Simulation summary

orthorhombic RhW3B3 (Cmcm, No. 63) by r2SCAN => shear modulus 185 GPa, Young's modulus E 470 GPa, Poisson's ratio ν 0.27, D_calc 14.9 g/cc, bulk modulus of elasticity 344 GPa, A^U 0.27
γ-diindium trisulfide by r²SCAN+rVV10 => zz component of the In electric-field-gradient tensor in its principal axis system 9.30 ×10²¹ V/m², indium electric field gradient (EFG) asymmetry parameter 0.00, modulus of the indium nuclear quadrupole coupling e²Qq/h 174 MHz, highest ν_NQR(In) 28.9 MHz
Pd8Ag2Bi (C2/m) by r2SCAN => optical dielectric constant (real part, 633 nm) -8.3, imaginary part of the dielectric function at 633 nm 20
tetragonal TaNa2KO4 (I-42m, No. 121) by r2SCAN => effective mass of electrons 0.60 mₑ
monoclinic Ga8Zn2Pt (C2/m, No. 12) by r2SCAN => partial DOS of Pt 5d states at E_F per eV and Pt atom 0.18, partial DOS of Zn 3d states at E_F per eV and Zn atom 0.008, partial DOS of Ga 4s states at E_F per eV and Ga atom 0.065, partial DOS of Ga 4p states at E_F per eV and Ga atom 0.26
orthorhombic Ti2Ba3S7 (Cmmm, No. 65) by r²SCAN+rVV10 => electron density-of-states effective mass 0.73 mₑ, conduction band effective density of states N_c at 300 K 1.6e+19 cm^-3, energy offset of the second conduction band from the first 0.00 eV, valence-band hole effective mass 1.8 mₑ, effective hole mass for density of states calculations 6.8 mₑ, 300 K effective density of valence-band states N_V 4.5e+20 cm^-3
monoclinic gallium orthoniobate (C2/m, No. 12) by r2SCAN => elastic constant C11 267 GPa, elastic constant C12 151 GPa, elastic constant C13 127 GPa, elastic constant C22 325 GPa, elastic constant C23 112 GPa, elastic constant C33 325 GPa
hexagonal Ba3RuC3N3 (P6_3/m, No. 176) by r2SCAN => CIELAB lightness L* 58, colour parameter a* 0.00, b* -5, colour coordinate C* (CIELAB) 5